ordered HgS0.75Se0.25 (space group Pmm2); r2SCAN; mean atomic volume: 26.9 Å³ per atom
ordered PbGe0.5Si0.5O4 (space group C2/m); r2SCAN; electron effective mass: 0.15 m_e